Computed values

compound & space group & case & theory & remark & Li defect formation energy (reference: elemental bulk Li) [eV] \\
\hline
Ru & P6$_{3}$/mmc, #194 & lithium on a lattice site & RPBE on r2SCAN geometries & not checked against measurements & 0.96 \\